DFT results

GaAs, doped with 10^20.55 cm⁻³ Zn, grown at 950 °C with anion share 0.75 and 10^−1 bar of hydrogen, annealed at 550 °C was studied in VASP (PBEsol with hybrid band edges), where its log₁₀ of the hole density in cm⁻³ equals 20.31, its acceptor ionization energy equals 0.0223 eV and its supersaturation (μ − μ_sat) equals 0.0339 eV.
Li-doped (10^19.6 cm⁻³) SnS alloyed with 50% SnSe and grown at 650 °C with an anion share of 1 was studied in our DFT code (r2SCAN), where its log₁₀ of the hole density in cm⁻³ equals 20.34, its log₁₀ of the charge carried by compensating defects in e per cm³ equals 15.07 and its supersaturation (μ − μ_sat) equals -0.263 eV.
Nb-doped WS2 (10^20.65 cm⁻³) grown at 1100 °C with an anion share of 0.8 was studied in VASP (PBEsol with hybrid band edges), where its log₁₀ of the hole density in cm⁻³ equals 20.65, its acceptor ionization energy equals 0.186 eV, its common logarithm of the solubility per cubic centimeter equals 20.50 and its supersaturation (μ − μ_sat) equals 0.103 eV.
Mg-doped (10^18.43 cm⁻³) GaAs alloyed with 50% GaSb and grown at 500 °C with an anion share of 0.06 was studied in VASP (PBEsol), where its log₁₀ of the hole density in cm⁻³ equals 18.61, its common logarithm of the solubility per cubic centimeter equals 18.95 and its supersaturation (μ − μ_sat) equals -0.106 eV.
a 4H-SiC crystal grown in hydrogen (10^−3.5 bar, 2175 °C, anion share 1) with Al incorporated at 10^18.4 cm⁻³ was studied in our DFT code (r2SCAN) (remark: hydrogen from H2 or its compound with the anion, whichever gives it the lower chemical potential), where its log₁₀ of the hole density in cm⁻³ equals 17.75, its acceptor ionization energy equals 0.160 eV, its log₁₀ of the charge carried by compensating defects in e per cm³ equals 13.68 and its supersaturation (μ − μ_sat) equals -1.76 eV.
Nb-doped MoSe2 (10^16 cm⁻³) grown at 1025 °C with an anion share of 0.6 was studied in VASP (PBEsol with hybrid band edges), where its log₁₀ of the hole density in cm⁻³ equals 15.89, its acceptor ionization energy equals 0.147 eV, its common logarithm of the solubility per cubic centimeter equals 20.69 and its supersaturation (μ − μ_sat) equals -1.80 eV.
silicon containing 10^19.4 gallium atoms per cm³ and grown at 1000 °C was studied in HSE (25% exact exchange in Si, 33% in Ge) defect energies in mass action, where its log₁₀ of the hole density in cm⁻³ equals 19.40.
Within VASP (PBEsol), Si, doped with 10^18.5 cm⁻³ Al, grown at 1200 °C is found to have a log₁₀ of the hole density in cm⁻³ of 18.50, an acceptor ionization energy of 0.0310 eV and a supersaturation (μ − μ_sat) of -0.360 eV.
Within VASP (PBEsol with hybrid band edges), zinc-doped CuGaSe2 with a dopant concentration of 10^18.5 cm⁻³, grown at 600 °C with anion and copper shares of 0.8 and 0.3 respectively is found to have a log₁₀ of the hole density in cm⁻³ of 17.08, a log₁₀ of the charge carried by compensating defects in e per cm³ of 20.22 and a supersaturation (μ − μ_sat) of -0.577 eV.
Within HSE (25% exact exchange in Si, 33% in Ge) defect energies with mass action, germanium containing 10^20.22 gallium atoms per cm³ and grown at 800 °C is found to have a log₁₀ of the hole density in cm⁻³ of 20.22 and a supersaturation (μ − μ_sat) of -0.303 eV.
Within HSE with exchange set by host (25% Si, 33% Ge), silicon containing 10^19.2 boron atoms per cm³ and grown at 1100 °C is found to have a log₁₀ of the hole density in cm⁻³ of 19.20, an acceptor ionization energy of 0.0283 eV and a supersaturation (μ − μ_sat) of -0.125 eV.
B-doped SiGe (10% Ge, [B] = 10^19.55 cm⁻³) grown at 900 °C was studied in VASP (PBEsol with hybrid band edges), where its log₁₀ of the hole density in cm⁻³ equals 19.55, its acceptor ionization energy equals 0.0254 eV and its supersaturation (μ − μ_sat) equals 0.0910 eV.